First-principles data

Compound & Case & Functional & Result \\
\hline
rearranged form of bare monoclinic HfO2(001), then modified (O replaced by S: 8.5 per nm²) & recoil ejection of HfS from the surface, kick along the outward normal to the group HfS as a whole with ligands that it shared with its neighbours, which has 2 Hf-O, 3 Hf-S and 1 S-Hf bonds to the surface and whose Hf lies 1.38 Å below the highest atom, 1.06 nm² cell at 0 K, one trajectory after a recoil of 15.58 eV, the departing fragment being the kicked atoms with any ligands that hung on them, less any that have broken away & r2SCAN molecular dynamics & elevation gain of the departing fragment at 127.84 fs 3.53 angstrom; elevation gain of the departing fragment at 154.84 fs 4.01 angstrom; elevation gain of the departing fragment at 196.84 fs 4.53 angstrom; elevation gain of the departing fragment at 238.84 fs 5.03 angstrom; elevation gain of the departing fragment at 289.84 fs 5.53 angstrom \\
Si0.5Ge0.5(100), with OH on each dimer's Si and H on its Ge, on alternate sides of the row & recoil ejection of GeH from the surface, kick along the outward normal to the group GeH as a whole, which has 2 Ge-Ge and 1 Ge-Si bonds to the surface and whose Ge lies 2.09 Å below the highest atom, 1.22 nm² cell at 0 K, one trajectory after a recoil of 8.068 eV, the departing fragment being the kicked atoms with any ligands that hung on them, less any that have broken away & r2SCAN molecular dynamics & elevation gain of the departing fragment at 138.87 fs 3.50 angstrom; elevation gain of the departing fragment at 173.37 fs 4.02 angstrom \\